Computed values

Q: What does r2SCAN+rVV10 give for the reaction NH3(g) + H* → NH2* + H2(g) (exchange with a surface group; the two bonds swap partners) at a surface Si atom on SiC (4H polytype, (11-20) face, H-covered) (1.07 nm² cell)?
A: The length of the new nitrogen–silicon bond in the reaction product is 1.73 Å.